Simulation summary

## ordered Sc0.75Al0.25N (R-3m), neutral V_Sc (site 1 of 2), supercell size: 32 atoms, reference: pure elements
PBEsol results
E_f: 9.5 eV

## MoRu3 (P63/mmc), neutral V_Mo, 24-site supercell, μ_Mo at the Mo-rich limit
r²SCAN+D3(BJ)-ATM results
remark: doubtful: it includes the strain energy of another functional's geometry
E_f: 3.5 eV

## B2 LiHg, neutral V_Hg, 32-site supercell, μ_Hg at the Hg-rich limit
AM05 results
E_f: 1.6 eV

## In5GaAlN7 (R3m), neutral Al_In (site 3 of 5), supercell size: 42 atoms, reference: pure elements
PBE results
E_f: -2.9 eV

## YB6 (Pm-3m), neutral C_i, 28-site supercell, μ_Y at the Y-rich limit
r2SCAN results
remark: doubtful: it includes the strain energy of another functional's geometry
E_f: 3.7 eV

## Cs2PtCl3F3 (Fmm2), neutral V_Cl (site 2 of 2), supercell size: 36 atoms, reference: pure elements
PET-OMat-S (machine-learned potential) results
E_f: 2.1 eV

## Ge2Si9C (P3m1), neutral V_Si (site 8 of 9), supercell size: 48 atoms, reference: pure elements
LDA results
remark: doubtful: it includes the strain energy of another functional's geometry
E_f: 1.9 eV

## LaPd2As2 (I4/mmm), neutral Pd vacancy, 25-atom cell, from the pure elements
PET-MAD-S 1.6 (machine-learned potential) results
E_f: 0.5 eV

## BaAl2B2O7 (R32), neutral V_Ba, supercell size: 48 atoms, reference: pure elements
r2SCAN results
E_f: 11.2 eV

## C49 TiSi2 (Cmcm), neutral V_Si (8-fold site), 30-site supercell, μ_Si at the Si-rich limit
PET-OMat-S (machine-learned potential) results
E_f: 1.3 eV

## ZrTi2N3 (P2/m), neutral V_Ti (site 3 of 3), supercell size: 24 atoms, reference: pure elements
PBEsol results
E_f: 4.5 eV

## ordered MoS0.5Se1.5 (P3m1), neutral V_Mo (next to 3 S and 3 Se), supercell size: 24 atoms, reference: pure elements
MACE-MPA-0+D3(BJ) (machine-learned potential) results
E_f: 4.4 eV